Simulation summary

With phonons alone in r²SCAN, at 300 K, we obtain for SnMg6O3 (#164) an electron mean free path λ at 300 K (r2SCAN) of 14.7 nm. Calculations on BiAuO3 (Pbcm) with DFT (r2SCAN) yield an electronic part of the relative permittivity at the r²SCAN level of 7.01. Calculations on epsilon-VO(PO4) (Cc) with DFT (r2SCAN) yield an E_f of -2.43 eV atom⁻¹. In the lab, VO(PO4) (phase not stated) shows a formation enthalpy of -1658.5 kJ/mol (298 K). Calculations on AuPt9As2Se6 (#1) with DFT (PBEsol) yield a net magnetization of 0.00 μB per atom. Calculations on GaBa3N3 (#14) (temperature: 900, bands: hse06, carriers: electrons, doping: 19) with phonons at Γ and the response to a field (r²SCAN) yield a relative permittivity εr (static, AMSET input) of 30.2 and an effective polar optical phonon energy of 39 meV. With r²SCANh, we obtain for Ru2SiO4 (Fd-3m) (remark: without LO-TO splitting) a highest-frequency Γ mode without LO–TO splitting of 825 cm^-1. Calculations on OsRu2Ti3P3 (#38) with r²SCAN+rVV10 yield a net magnetization of 0.00 μB per atom. Calculations on MoNbCsTe4 (#57) (temperature: 600, bands: hse06, carriers: holes, doping: 19) with AMSET without the carriers' screening of phonons (r²SCAN's bands fitted to HSE06's, with spin-orbit coupling) yield a μp at 600 K from AMSET of 12 cm²/Vs, a μh (AMSET, 600 K, second-best axis) of 17 cm²/Vs, a POP share of the total hole scattering rate at 600 K (pure crystal) of 95 %, a Fröhlich scattering rate for holes in the pristine material at 600 K of 153.8 per ps, a hole mobility at p = 10¹⁹ cm⁻³ and 600 K (AMSET) of 11 cm²/Vs and a hole conductivity σp from AMSET (10¹⁹ holes/cm³, 600 K) of 18 S/cm. Calculations on AlSeBr (#160) with r²SCAN+rVV10 yield a net magnetization of 0.00 μB per atom. With r²SCAN+rVV10, we obtain for Ag2CuVO4 (P1) an atomic volume of 13.1 A^3/atom. Calculations on BeAl2O4 (Pnma) with hybrid DFT (HSE06) yield a calculated minimum direct band gap of 8.38 eV, a crystal density of 3.72 g/cm³ and an energy above the convex hull of competing phases of -17 meV atom⁻¹. In experiments on BeAl2O4 (Pnma), the band gap is 9.0 eV (approximate value) and the density is 3.7 g/cm³. Calculations on K2Hg2Cd4TeSe6 (P42nm) with hybrid DFT (HSE06) yield a calculated minimum direct band gap of 1.79 eV, a calculated SOC-corrected band gap of 1.69 eV, a crystal density of 5.54 g/cm³ and an energy above the convex hull of competing phases of 15 meV atom⁻¹. With DFT (r2SCAN), we obtain for AlIrSi (#64) a crystal density of 9.21 g/cm³, an energy above the convex hull of competing phases of -62 meV atom⁻¹, an E_coh of 5.92 eV atom⁻¹ and a DOS at the Fermi level of 0.01 per eV per atom. With DFT (r2SCAN), we obtain for Fe4MnHf (#216) a crystal density of 9.45 g/cm³, an energy above the convex hull of competing phases of 1 meV atom⁻¹, an E_coh of 4.84 eV atom⁻¹ and a DOS at the Fermi level of 0.61 per eV per atom. With r²SCAN+rVV10, we obtain for Bi3TlTe2I6 (#7) a crystal density of 6.29 g/cm³, an energy above the convex hull of competing phases of 28 meV atom⁻¹ and an E_coh of 2.45 eV atom⁻¹. Calculations on ScNbO4 (scandium orthoniobate) (#119) with hybrid DFT (HSE06) yield an E_f of -3.20 eV atom⁻¹.